First-principles data

According to LAK, a Fe_Pd center in Sr2PdO3 (space group Immm) (1-in-5 replacement) (remark: doubtful) has a M_tot per cell of 4 μB.